Simulation summary

PET-OMat-S (machine-learned potential) predicts that Ni<sub>3</sub>Co<sub>3</sub>NbTa (Amm2) has a wavenumber of the lowest-lying optical phonon at the Brillouin zone centre (negative if imaginary) of 107.1 cm^-1.